## intermetallic MgZrAl [No. 189]
PET-OMat-S (machine-learned potential) results
frequency of the lowest Γ-point optical mode (negative values denote imaginary frequencies): 117.3 cm^-1

## intermetallic Co2NiCu [No. 160]
DFT-PBEsol results
frequency of the lowest Γ-point optical mode (negative values denote imaginary frequencies): 98.85 cm^-1

## intermetallic FeCo5Ni12 [No. 65]
PET-OMat-S (machine-learned potential) results
frequency of the lowest Γ-point optical mode (negative values denote imaginary frequencies): 113.8 cm^-1

## intermetallic Ca6PdAu5 [No. 65]
DFT-PBEsol results
frequency of the lowest Γ-point optical mode (negative values denote imaginary frequencies): 28.88 cm^-1

## BaInP (barium indium phosphide) [No. 62]
PET-OMat-S (machine-learned potential) results
frequency of the lowest Γ-point optical mode (negative values denote imaginary frequencies): 48.51 cm^-1

## InCrO2 (indium chromium oxide) [No. 166]
SevenNet-l3i5 (machine-learned potential) results
frequency of the lowest Γ-point optical mode (negative values denote imaginary frequencies): 51.91 cm^-1

## Ge4SSe3 [No. 11]
rVV10 results
frequency of the lowest Γ-point optical mode (negative values denote imaginary frequencies): 26.55 cm^-1

## Zr2ZnC [Cmcm]
PET-OMAD-S (machine-learned potential) results
frequency of the lowest Γ-point optical mode (negative values denote imaginary frequencies): 96.48 cm^-1

## Sc2Ni2Si (scandium nickel silicide) [No. 71]
DFT-PBEsol results
frequency of the lowest Γ-point optical mode (negative values denote imaginary frequencies): 163.4 cm^-1

## intermetallic Hf3Co2Au3 [No. 189]
PET-OMat-S (machine-learned potential) results
frequency of the lowest Γ-point optical mode (negative values denote imaginary frequencies): 71.51 cm^-1

## In5P4As [No. 166]
DFT-PBEsol results
frequency of the lowest Γ-point optical mode (negative values denote imaginary frequencies): 55.37 cm^-1

## intermetallic La6AgGa [No. 139]
DFT-PBEsol results
frequency of the lowest Γ-point optical mode (negative values denote imaginary frequencies): 44.39 cm^-1